* CrCo3S4 (space group P-43m), +1% biaxial strain in the (001) plane: optB88-vdW volume 17.1 Å³/atom
* Hf3FeCu (space group Fmmm): PET-OMat-S (machine-learned potential) bulk modulus 112 GPa
* WTiSSe₃ (space group C2/m): r²SCAN+D3(BJ) volume 20.6 Å³/atom
* CdBeSSe (space group R3m): GGA-PBEsol volume 20.7 Å³/atom
* CdSn₄Se₅ (space group I4/m), -0.75% biaxial strain in the (001) plane: rMS-RPBEl (remark: doubtful: the cells may differ in a second way, such as a distortion that only some of them made, so their differences needn't come from the stated change) volume 26.5 Å³/atom
* KNaMnH₆ (space group P4₂/mmc): HSE (remark: doubtful: it includes the strain energy of another functional's geometry) energy relative to the F-43m order 0.645 meV/atom
* Pd4Co5 (space group I4/mmm): PET-OMat-S (machine-learned potential) lowest optical phonon at the zone centre (negative if imaginary) 98.02 cm⁻¹
* PdAu₂InBi (space group P3m1): HSE density of states within about 0.2 eV of the Fermi level 0.379 states/eV per atom
* VWGe (space group P4/nmm): DFT-LDA (remark: doubtful: it includes the strain energy of another functional's geometry) energy of formation 0.00 eV/atom
* TaVIr₂ (space group P4/mmm), P4/mmm order with 0% unlike pairs: GGA-PBEsol calculated band gap 0.00 eV
* CrPt6Tl (space group P4/mmm): DFT-LDA calculated band gap 0.00 eV
* Be2ZnCd2SSe4 (space group Cm), Cm order with 67% unlike pairs: GGA-PBEsol volume 21.4 Å³/atom